{"compound": "monoclinic C₆H₁₀N₈O₁₂Sr", "space_group": "#15", "method": "r2SCAN+rVV10", "hole mass (along b) [m_e]": 2.5, "hole mass (at 4° from a) [m_e]": 23}